DFT results

At the DFT (PBEsol) level, BaCaZnAs₂ (110) in Cmc2₁ (8.4 Å film) shows an E_surf of 0.9 J/m2.

At the DFT-LDA level, AgCu₂ (112̄0) in P3̄m1 (5.4 Å film) shows an E_surf of 1.9 J/m2.

According to DFT (PBEsol), Hf₅MoN₆ (101̄0) in P6̄2m (13.8 Å film) has an E_surf of 2.8 J/m2.

According to HSE06 hybrid DFT, Lu₂O₂Se (112̄0) in P6₃/mmc (7.4 Å film) has an E_surf of 1.0 J/m2.